DFT results

Within r²SCAN+rVV10, the etch step (*O)SiF3 + SF4(g) → *OSF3 + SiF4(g) (SF4 breaking the last Si-O back bond; once the site has reacted with 2 HF) on amorphous SiO2 with 4.1 OH per nm² (at the Si that starts bonded to F at 1.56, F at 1.57, F at 1.57 and O at 1.60 Å, whose 1.60 Å bond breaks, 1.45 nm² cell) (remark: one patch of a glass that a learned potential made; one site of one small amorphous model; the surface is metastable, as it has a lower form) is found to have a slab HOMO energy vs. vacuum before the reaction step of -8.19 eV, an E_LUMO − E_vac of the slab before reaction of -1.76 eV, a highest occupied energy level of the slab relative to vacuum after the reaction step and removal of any gaseous product of -7.72 eV and an E_LUMO − E_vac of the slab (after the step, any gaseous product desorbed) of -2.42 eV.
Within r²SCAN+rVV10, an inhibitor layer of dichlorodimethylsilane (bound by SiMe2Cl2 + H* → SiC2H6Cl* + HCl) on amorphous Si3N4 with 4.3 NH2 and 4.3 NH per nm² (1.16 nm² cell, 0.9 molecules per nm²) (remark: one patch of a glass that a learned potential made; the slab has a lower form) is found to have an energy of the highest occupied electronic state of the slab with respect to the vacuum level of -4.74 eV and a lowest unoccupied state of the slab, referenced to vacuum of -0.88 eV.
Si(100) 2×1 with both atoms of every dimer bearing one H, and Br in place of 6.8 H per nm² (1.18 nm² cell) was studied in r²SCAN+rVV10 (remark: this method missed its lab check on level shifts), where its valence band edge of the slab, referenced to the vacuum level equals -5.92 eV and its absolute conduction band edge energy of the slab (vacuum scale) equals -4.67 eV.